Calculated properties

Within vdW-DF-cx, substitutional Br on the O site (Br_O) (2-fold site) in palmierite-type Ba3Nb2O8 (1 of 16 replaced) is found to have a calculated largest Eg near the Fermi energy of 4.030 eV and a calculated energy of the lowest unoccupied state relative to the highest occupied state of 0.000 eV.

Within hybrid DFT (HSE06), BaSrHf2O6 (Pm) is found to have a calculated bandgap of 4.94 eV.